Calculated properties

Formula  Symmetry  Case  Method  Remark  Result
Ga2RhRu  Fm-3m, no. 225  (110) surface plane, t_film = 8.5 Å  DFT (PBE)  -  work function 4.54 eV
GaInSe2  P-3m1, no. 164  nanosheet, 1L  r2SCAN+D4  -  calculated band gap 2.07 eV
ZrSSe  P3m1, no. 156  nanosheet, 3-layer  HSE06@PBE  doubtful: differences from other cells or methods may come from unequal k-meshes, smearings or other settings  ionization energy 6.24 eV
Li4Cl3Br  R-3m, no. 166  (11-20) surface plane, t_film = 5.6 Å  DFT (PBE)  -  electron affinity 1.91 eV